{"formula": "monoclinic Sc2VFeO6", "sg": "P2_1/c, #14", "xc": "GGA-PBEsol", "remark": "doubtful", "net spin moment [μ_B/atom]": 0.3}
{"formula": "orthorhombic Co4RhNiAl6", "sg": "Imm2, #44", "xc": "HSE", "net spin moment [μ_B/atom]": 0.3}
{"formula": "Rb3CrH6", "sg": "Fm-3m", "case": "(110) surface, 12.3 Å film", "xc": "HLE17", "net spin moment [μ_B/atom]": 0.3}
{"formula": "tetragonal ScMn2Ga4(1 0 1) surface", "sg": "I4/mmm, #139", "case": "11.9-Å-thick slab", "xc": "SOGGA", "net spin moment [μ_B/atom]": 0.7}
{"formula": "monoclinic TiCr2Te6", "sg": "C2/m, #12", "xc": "OFR2", "net spin moment [μ_B/atom]": 0.6}
{"formula": "trigonal PtCoGe(11-20) surface", "sg": "P3m1, #156", "case": "8.1-Å-thick slab", "xc": "GGA-PBEsol", "net spin moment [μ_B/atom]": 0.4}
{"formula": "rhombohedral K2AgNiBr6(10-10) surface", "sg": "R-3, #148", "case": "4.2-Å-thick slab", "xc": "HSE", "net spin moment [μ_B/atom]": 0.3}
{"formula": "monoclinic FeMoCo16", "sg": "C2/m, #12", "xc": "r²SCAN", "net spin moment [μ_B/atom]": 1.7}